Computed values

Calculations on kesterite CZGS (+2% (100) biaxial strain) with HSE06 yield a softest optical mode frequency at q = 0 (negative if unstable) of 77.27 cm^-1.